Compound & Space group & System & Theory & Remark & Result \\
\hline
pristine monoclinic WO$_{3}$(001) & - & etch step ClF3(g) → ClF (on 1 O) + 2 F (each on 1 W) (ClF3 breaking its Cl-F bond), 1.08 nm² cell & r2SCAN+rVV10 & the saddle covers only part of the step; the saddle may be that of another motion & fluorine-chlorine distance in the transition-state geometry, for the bond that breaks 3.90 Å; lower bound on the imaginary-mode wavenumber of the transition state 178 1/cm \\
non-crystalline In–Ga–Zn oxide with [In]:[Ga]:[Zn] = 2:1:2 & - & In atom (with a share of the trapped electrons; neighbours O at 2.08, 2.10 and 2.12 Å; nearest metal Zn at 2.56 Å; 5.11 Å from the defect) at interstitial H (charge -1; as a hydroxyl; nearest metals Zn at 2.6 Å, Zn at 2.7 Å, In at 2.7 Å, Ga at 3.0 Å and Zn at 3.2 Å) & HSE06 ΔSCF on r2SCAN geometries & not checked against measurements; a learned potential made the glass; it may ionize in a larger cell; metals trap two of the electrons, and in HSE06 such forms are almost never as stable as charge +1; includes a lasting rearrangement of the glass; without the cell's charged background, about 0.2 eV higher per unit of positive charge & indium 3d core-level binding energy minus its mean value in the film without defects -0.71 eV \\
a single Bi adatom on Ru(10-10) & - & - & PBEsol & - & adatom–Ru bond length (shortest) at the most stable site 2.77 Å; elevation above the unadsorbed surface's outermost atom at the energetically lowest site 1.76 Å; Bader charge at the most stable site 0.24 e; adatom local spin magnetic moment, magnitude, by Hirshfeld analysis at the energetically most favorable site 0.00 μ_B \\
Ir1 Si1 & Pnma, no. 62 & unsupported Ø 0.81 nm nanowire with [100] axial orientation, made, 20 atoms per repeat, as Ir10Si10 & r²SCAN & partly reconstructed from the ideal cut & average bond length change upon relaxation from the ideal cut 0.0 %; greatest width of the nanowire between atomic centres 7.0 Å \\
B2 Nb1 & P6/mmm, no. 191 & Sn$_{i}$ defect & RPBE on r2SCAN geometries & not checked against measurements; it pushes an atom of B off its site & Sn defect formation energy (reference: elemental bulk Sn) 12.58 eV \\
bare tetragonal SrTiO3(001), SrO-ended & - & ordered monolayer of the sulfonic acid C8H18O3S (R-SO3H → RSO3* + H*, R = octyl, H* on a surface anion), 4.95 molecules per nm², 3 per cell & BEEF-vdW on rev-vdW-DF2 geometries & this kind of calculation missed its lab check; such changes were mostly too negative & coating-induced vacuum level shift without band bending 2.12 eV \\
clean GaSb(110) & - & reaction GeH4(g) → GeH3* + H* (dissociative adsorption; GeH3 goes to the Ga atom and H to the Sb atom) at two bonded surface atoms (bare Ga and bare Sb), 1.58 nm² cell & rev-vdW-DF2//r2SCAN+rVV10 & not checked against measurements & binding energy before reaction (negative if bound) -0.28 eV; reaction energy with the separated reactants as the zero of energy, to the product 0.04 eV; reaction energy ΔE, separated reactants → product, at the most favorable site found -0.48 eV \\
monoclinic ZrO$_{2}$ & - & Pt$_{Zr}$ defect, net spin 0 μB at charge -2 and 1 μB at charge -3 & HSE06 & one charge is never the lowest (negative U); such energies were too low in their lab check & vertical electron photoionization energy of the defect in charge state -3 1.86 eV \\
polar o-HfO$_{2}$ co-doped on the cation sublattice with Mg (3.12%) and W (3.12%) & - & stress-free, one quasi-random Hf30MgWO64 cell, single domain, axis 1 the long one and 3 along the polarization as counted from fluorite & PBEsol & not checked against measurements & stiffness tensor element c$_{11}$ 366 GPa; stiffness tensor element c$_{22}$ 386 GPa; stiffness tensor element c$_{33}$ 378 GPa; stiffness tensor element c$_{23}$ 126 GPa; stiffness tensor element c$_{13}$ 109 GPa; stiffness tensor element c$_{12}$ 142 GPa \\
Ga1 N1 & - & Mg$_{Ga}$–Mg$_{Ga}$, charge -1, spin 1/2, about Cs symmetry, nucleus: Mg with 4 N at 2.01 to 2.10 Å, part of the defect, 2.1 Å from the atom with the most spin & HSE06 & the isotropic part lacks core polarization & ²⁵Mg principal hyperfine coupling constant of smallest magnitude 1.56 MHz; ²⁵Mg principal hyperfine coupling constant of intermediate magnitude 5.86 MHz; ²⁵Mg principal hyperfine coupling constant of largest magnitude 5.99 MHz \\
α-cristobalite SiO2(101) with 4.9 single silanols per nm² & - & band of the bend of OH bonded to Hf (one mode per cell) at the reacting site after the step Hf-O-H* + SiH(NMe2)3 → Hf-O-SiH(NMe2)2* + HNMe2 (earlier: HfCl4 binds at O-H and loses Cl as HCl, then H2O replaces the grafted group's Cl with OH, releasing HCl (three times)), 1.6 nm² cell & PBEsol & not checked against measurements; the product may have lower forms; less sure, as it couples to atoms that were held; rough, from few k-points & in-plane IR intensity per cell (x + y) 420 km/mol \\
gas-phase conversion of NbCl$_{3}$I$_{2}$ to NbCl$_{2}$I$_{3}$ via protonolysis by HI with release of HCl & - & - & ωB97X-D3(BJ) & - & ΔS$_{r}$(T = 298 K, P = 1 bar) -12.4 J/(mol K); change in zero-point energy on reaction 1.9 kJ mol⁻¹ \\
clean Cu(111) surface & - & surface Cu atom (bonded to 9 Cu, and to Sb of the adsorbate; level with the adsorbate-free surface's top heavy atom; one of 2 alike) beside intact adsorbed Sb(NMe2)3, coverage 1.14 per nm² & RPBE ΔSCF on r2SCAN+rVV10 geometries & its lab check passed, but had no case like this & binding energy of the Cu 2p3/2 photoemission line (zero at the Fermi level, calibrated using one measured line) 932.79 eV; ΔBE(Cu 2p3/2) vs. the substrate peak -0.02 eV \\
gas-phase protolysis Pt(CH3)Cp(OH)2 + H2O → PtCp(OH)3 + CH4 & - & - & ωB97X-D3(BJ) & - & ΔS‡ (298 K, 1 bar, singlet path, vs. separated reactants) -166.5 J/(mol K); change in zero-point energy on going from the free reactants to the singlet transition state -1.5 kJ mol⁻¹ \\
Sn substituting for Ir at the Σ5 (310)[001] symmetric tilt grain boundary in CsCl-type IrAl & - & substituting for Ir 2.1 Å from the boundary plane, one solute atom per 0.85 nm² & r²SCAN & not checked against measurements & impurity segregation energy with respect to a substitutional lattice site in bulk IrAl (negative if bound) -1.63 eV \\
amorphous Ga-Zn oxide (Ga:Zn = 1:5) & - & Zn atom (bonded to 4 O and 1 H; to 4 O without the defect; 1.74 Å from the defect) at interstitial H (charge -1; as H on metal; nearest metals Zn at 1.7 Å, Zn at 1.7 Å, Zn at 2.2 Å, Zn at 2.8 Å and Zn at 3.4 Å) & r²SCAN & not checked against measurements; a learned potential made the glass; usually not the lowest form at this charge; without the cell's charged background, about 0.2 eV higher per unit of positive charge; with the core hole its sign may differ & initial-state chemical shift of the Zn 1s binding energy from its mean in the defect-free film -0.40 eV; change in the atom's initial-state Zn 1s binding energy on introducing the defect -0.07 eV \\
hydroxylated ($\bar{1}$11) surface of monoclinic HfO$_{2}$ with 2.3 terminal OH/nm² and 2.3 bridging OH/nm² & - & band of the antisymmetric Mo-F stretch of F bonded to Mo (one mode per cell) at the reacting site before the step O-MoF5* + H2O → O-MoF4(OH)* + HF (earlier: MoF6 binds at O-H and loses F as HF), 1.3 nm² cell & PBEsol & not checked against measurements; other bonds also changed, which the equation doesn't show; rough, from few k-points & in-plane IR intensity per cell (x + y) 300 km/mol \\
F-covered Ag(111) at a coverage of 13.9 F atoms/nm², starting from the clean surface & - & reaction F(g) → F(surface), 0.86 nm² cell & rev-vdW-DF2//r2SCAN+rVV10 & r2SCAN+rVV10 missed its lab check; a rebuilt layer, which a real surface needn't reach & mean differential reaction energy over the range from zero to this coverage -3.39 eV \\
polar o-phase (Pca21) Hf$_{0.5}$Zr$_{0.5}$O$_{2}$ (100) film with 6 layers of metal ions and vacuum on both sides & - & polar axis c, Hf and Zr in alternate planes, with 2 × (O replaced by NH) on each face per 26 Å² cell & r2SCAN on r2SCAN+rVV10 geometries & not checked against measurements; the bare film is only metastable & surface functionalization energy per O replaced by NH (from the bare film, reactant NH$_{3}$, byproduct H$_{2}$O, negative if downhill) 1.126 eV \\
first transition state in the aqueous oxidation of the Si-Si bond of Si(OH)3-SiH2PH2 (a cluster model of phosphorus-doped silicon) by HO2⁻ & - & 3 further explicit waters, etchant at 1 mol/L, multistep oxidation; at this point: Si-O forms & ωB97M-V/SMD//B3LYP-D4 & - & Si-Si WBO (bond to leaving group) 0.87; charge of the central Si in Knizia's intrinsic atomic orbital scheme 1.53 e; partial charge on the leaving silicon from intrinsic atomic orbital analysis 0.29 e; Si-O Wiberg bond order (forming bond) 0.18 \\
Si$_{3}$N$_{4}$/Al$_{0.25}$Ga$_{0.75}$N structure with polar interfaces & - & N atom (bonded to 3 Si at 1.65 to 1.71 Å; 4.6 Å from the defect's centre; 3.7 Å into the amorphous Si3N4 from the interface at the N face (000-1) of Al0.25Ga0.75N) at an N vacancy (charge -1; 0.8 Å into the Al0.25Ga0.75N from the interface at the N face (000-1) of Al0.25Ga0.75N) in a stack & r2SCAN ΔSCF on HSE06 geometries & atoms' shifts narrowly missed their lab check; one small model of the interface; includes this model's interface dipole & ΔE$_{B}$(N 1s) with respect to the mean E$_{B}$ inside the Al$_{0.25}$Ga$_{0.75}$N without the defect -0.50 eV \\
surface reaction CH$_{3}$CH$_{2}$OH_ads → CH$_{3}$CH$_{2}$O_ads + H_ads on Mo(110) with 3.6 × 10¹⁴ cm⁻² of preadsorbed PF$_{3}$ & - & 1.12 nm² cell & rev-vdW-DF2 & not checked against measurements & ΔE$_{rxn}$ (species adsorbed separately) -1.39 eV \\
OsAl & Pm-3m & Al migration by the vacancy mechanism, self-diffusion & r²SCAN & not checked against measurements; activation energies built on it missed their lab check & barrier to long-range 3D migration 3.96 eV \\
gaseous SiH3(NEt2) & - & name: (diethylamino)silane & binary-encounter-Bethe (BEB) theory on G0W0 levels//ωB97X-D3(BJ) & not checked against measurements & electron-impact TICS at 10 eV 0.215 Å²; electron-impact TICS at 12 eV 0.540 Å²; electron-impact TICS at 15 eV 2.40 Å²; electron-impact TICS at 20 eV 6.71 Å²; electron-impact TICS at 30 eV 12.9 Å²; electron-impact TICS at 50 eV 17.7 Å² \\
hydroxyl-covered hexagonal La$_{2}$O$_{3}$(0001) bearing 10.0 OH groups per square nanometer & - & surface O atom (bonded to 2 H and 2 La; donating 2 H bonds to O; 0.3 Å above the adsorbate-free surface's top heavy atom) beside reacted acetic acid (split into C2H3O2 (on La) and H (on O)), coverage 0.83 per nm² & r2SCAN on r2SCAN+rVV10 geometries & one of several forms of this termination; the surface is metastable, as it has a lower form; other products may be lower; a little less sure, as it converged slowly & Bader charge of O with the core hole (hole charge included) -0.87 e \\
wurtzite AlN & P63mc & Ca on Al's site next to a vacancy of N, charge +1, spin 1/2, about Cs symmetry, nucleus: Ca with 4 N at 2.19 to 2.87 Å, part of the defect, 3.11 Å from the atom with the most spin & HSE06 & the isotropic part lacks core polarization & isotropic ⁴³Ca hyperfine coupling a -53.5 MHz; anisotropic ⁴³Ca hyperfine constant b (A∥ = a + 2b) -6.85 MHz \\
bare Nb(110) & - & ordered monolayer of the carboxylic acid C5H10O2 (R-COOH → RCOO* + ½ H2, R = butyl), 3.72 molecules per nm², 2 per cell & r2SCAN+rVV10 on rev-vdW-DF2 geometries & not checked against measurements; a carboxylate has bent over, and binds through its carbon too & energy of reaction per attached molecule starting from the unfunctionalised substrate and the gas (negative if downhill) -3.78 eV \\
non-crystalline In–Ga–Zn oxide with [In]:[Ga]:[Zn] = 4:2:3 & - & O atom (neighbours Zn at 1.92 Å (which has 3 O), Ga at 2.10 Å (5 O), In at 2.10 Å (5 O), In at 2.58 Å (6 O); 3.3 Å from the defect) at an O vacancy (charge 0; the missing O was bonded to 1 In, 1 Ga and 1 Zn; nearest metals Ga at 1.5 Å, In at 1.7 Å, Zn at 2.3 Å, In at 3.2 Å and Zn at 3.4 Å) & r2SCAN with a full core hole & such values missed their lab check; a learned potential made the glass & O K-edge absorption onset shift relative to the same atom without the defect 0.07 eV; ΔE$_{centroid}$ (O K-edge XAS, relative to the same atom without the defect) -0.33 eV \\
interfacial Si in a coherent heterostructure of Cu(111) and two h-BN layers & - & one solute atom per 0.66 nm², matched at 1:1 surface cells, rotated by 0°, BN strained by 0.7% and 0.7% & rev-vdW-DF2 & the same calculation in r2SCAN missed its lab check; an idealized interface, with no sites tried inside the BN; includes a transfer of charge that parted faces wouldn't have & Rice-Wang change in work of separation per solute atom, solute on the BN fracture surface (negative if embrittling) 4.44 eV \\
Ca_i in a-Si:H ([H] = 10 at.%) & - & mean over cells' lowest sites & HSE06 on r2SCAN geometries & not checked against measurements; a learned potential made the glass & (+2/0) charge transition level above the VBM 0.70 eV \\
sliding parallel MoSi$_{2}$N$_{4}$ bilayer, from AbBcBbA BcCaCcB to AbBcBbA CaAbAaC stacking & - & sites lettered from the bottom, anions in capitals & optB86b-vdW & not checked against measurements & ideal interlayer shear strength 474 MPa \\
product adduct of the vapor-phase abstraction step Si(OCH$_{3}$)$_{4}$ + O → Si(OCH$_{2}$)(OCH$_{3}$)$_{3}$ + OH & - & triplet & PW6B95-D3(BJ)//ωB97X-D3(BJ) & not checked against measurements & relative enthalpy ΔH at 298 K (isolated reactants taken as zero) -43.3 kJ mol⁻¹ \\